First-principles data

Calculations on monoclinic AlCuSTe [No. 9] with DFT-r2SCAN yield a Cu rms displacement from equilibrium along a, ⟨u_a²⟩^(1/2), at 298 K of 0.123 Å, a root-mean-square displacement of copper atoms along b at 298 K of 0.125 Å, a u_rms of Cu along c at 298 K of 0.121 Å, an Al rms displacement from equilibrium along a, ⟨u_a²⟩^(1/2), at 298 K of 0.096 Å, a root-mean-square displacement of aluminum atoms along b at 298 K of 0.098 Å and a u_rms of Al along c at 298 K of 0.093 Å.
With DFT-r2SCAN, we obtain for triclinic bismuth niobate a Bi rms displacement from equilibrium along a, ⟨u_a²⟩^(1/2), at 298 K of 0.087 Å, a root-mean-square displacement of bismuth atoms along b at 298 K of 0.085 Å, a u_rms of Bi along c at 298 K of 0.090 Å, a Nb rms displacement from equilibrium along a, ⟨u_a²⟩^(1/2), at 298 K of 0.067 Å, a root-mean-square displacement of niobium atoms along b at 298 K of 0.069 Å and a u_rms of Nb along c at 298 K of 0.065 Å.
Calculations on trigonal K3O9U2Zr [No. 156] with r2SCAN+U yield a u_rms of K along c at 298 K of 0.111 Å, an rms displacement of K perpendicular to c at 298 K of 0.110 Å, a u_rms of U along c at 298 K of 0.050 Å, an rms displacement of U perpendicular to c at 298 K of 0.051 Å, a u_rms of Zr along c at 298 K of 0.058 Å and an rms displacement of Zr perpendicular to c at 298 K of 0.057 Å.
Calculations on orthorhombic AsF5Sr [No. 57] with DFT-r2SCAN yield a F rms displacement from equilibrium along a, ⟨u_a²⟩^(1/2), at 298 K of 0.153 Å, a root-mean-square displacement of fluorine atoms along b at 298 K of 0.158 Å and a u_rms of F along c at 298 K of 0.147 Å.
With r2SCAN+rVV10, we obtain for tetragonal CuF20Sb2Xe4 [No. 82] a u_rms of Cu along c at 298 K of 0.111 Å, an rms displacement of Cu perpendicular to c at 298 K of 0.142 Å, a u_rms of Sb along c at 298 K of 0.132 Å, an rms displacement of Sb perpendicular to c at 298 K of 0.176 Å, a u_rms of Xe along c at 298 K of 0.154 Å and an rms displacement of Xe perpendicular to c at 298 K of 0.148 Å.
Calculations on monoclinic H3KLi2O3 [No. 11] with r2SCAN+rVV10 yield an O rms displacement from equilibrium along a, ⟨u_a²⟩^(1/2), at 298 K of 0.120 Å, a root-mean-square displacement of oxygen atoms along b at 298 K of 0.120 Å, a u_rms of O along c at 298 K of 0.121 Å, a H rms displacement from equilibrium along a, ⟨u_a²⟩^(1/2), at 298 K of 0.152 Å, a root-mean-square displacement of hydrogen atoms along b at 298 K of 0.181 Å and a u_rms of H along c at 298 K of 0.149 Å.
With r2SCAN+rVV10, we obtain for rhombohedral Sb2SnTe4 [No. 166] a u_rms of Sn along c at 298 K of 0.145 Å, an rms displacement of Sn perpendicular to c at 298 K of 0.125 Å, a u_rms of Sb along c at 298 K of 0.140 Å, an rms displacement of Sb perpendicular to c at 298 K of 0.124 Å, a u_rms of Te along c at 298 K of 0.113 Å and an rms displacement of Te perpendicular to c at 298 K of 0.110 Å.
With DFT-r2SCAN, we obtain for Ca2Al2O5 [Ima2] a Ca rms displacement from equilibrium along a, ⟨u_a²⟩^(1/2), at 298 K of 0.066 Å, a root-mean-square displacement of calcium atoms along b at 298 K of 0.074 Å, a u_rms of Ca along c at 298 K of 0.084 Å, an Al rms displacement from equilibrium along a, ⟨u_a²⟩^(1/2), at 298 K of 0.077 Å, a root-mean-square displacement of aluminum atoms along b at 298 K of 0.060 Å and a u_rms of Al along c at 298 K of 0.060 Å.
Calculations on SrLaGa3O7 [Cmm2] with DFT-r2SCAN yield a Ga rms displacement from equilibrium along a, ⟨u_a²⟩^(1/2), at 298 K of 0.075 Å, a root-mean-square displacement of gallium atoms along b at 298 K of 0.076 Å, a u_rms of Ga along c at 298 K of 0.074 Å, an O rms displacement from equilibrium along a, ⟨u_a²⟩^(1/2), at 298 K of 0.107 Å, a root-mean-square displacement of oxygen atoms along b at 298 K of 0.111 Å and a u_rms of O along c at 298 K of 0.088 Å.
With DFT-r2SCAN, we obtain for gamma0-lithium zinc silicate a Li rms displacement from equilibrium along a, ⟨u_a²⟩^(1/2), at 298 K of 0.112 Å, a root-mean-square displacement of lithium atoms along b at 298 K of 0.102 Å, a u_rms of Li along c at 298 K of 0.106 Å, a Zn rms displacement from equilibrium along a, ⟨u_a²⟩^(1/2), at 298 K of 0.085 Å, a root-mean-square displacement of zinc atoms along b at 298 K of 0.078 Å and a u_rms of Zn along c at 298 K of 0.089 Å.
Calculations on trigonal Ca3Cu2P4Zn2 [No. 164] with DFT-r2SCAN yield a u_rms of P along c at 298 K of 0.091 Å and an rms displacement of P perpendicular to c at 298 K of 0.075 Å.
Calculations on monoclinic lanthanum yttrium oxide (LaYO3) [No. 11] with DFT-r2SCAN yield an O rms displacement from equilibrium along a, ⟨u_a²⟩^(1/2), at 298 K of 0.096 Å, a root-mean-square displacement of oxygen atoms along b at 298 K of 0.088 Å and a u_rms of O along c at 298 K of 0.090 Å.
With DFT-r2SCAN, we obtain for tetragonal sodium iron arsenide (NaFeAs) [No. 129] a u_rms of Na along c at 298 K of 0.121 Å, an rms displacement of Na perpendicular to c at 298 K of 0.125 Å, a u_rms of Fe along c at 298 K of 0.095 Å, an rms displacement of Fe perpendicular to c at 298 K of 0.091 Å, a u_rms of As along c at 298 K of 0.097 Å and an rms displacement of As perpendicular to c at 298 K of 0.087 Å.
With r2SCAN+U, we obtain for Co3MnO8 [P63mc] a u_rms of Co along c at 298 K of 0.057 Å, an rms displacement of Co perpendicular to c at 298 K of 0.050 Å, a u_rms of Mn along c at 298 K of 0.053 Å, an rms displacement of Mn perpendicular to c at 298 K of 0.056 Å, a u_rms of O along c at 298 K of 0.069 Å and an rms displacement of O perpendicular to c at 298 K of 0.064 Å.
With r2SCAN+rVV10, we obtain for orthorhombic Cs2P2Se6 [No. 71] a Se rms displacement from equilibrium along a, ⟨u_a²⟩^(1/2), at 298 K of 0.163 Å, a root-mean-square displacement of selenium atoms along b at 298 K of 0.187 Å and a u_rms of Se along c at 298 K of 0.157 Å.
With DFT-r2SCAN, we obtain for tetragonal Hf2Pt4Sb4Ti [No. 121] a u_rms of Sb along c at 298 K of 0.071 Å and an rms displacement of Sb perpendicular to c at 298 K of 0.071 Å.